| compound | space group | functional | remark | ΔE_mix vs. Cmce Sr2SnO4 and Cmce Ba2SnO4 [meV/atom] |
|---|---|---|---|---|
| BaO4SnSr | Cmc21, no. 36 | HSE06 | doubtful: it includes the strain energy of another functional's geometry | 15.15 |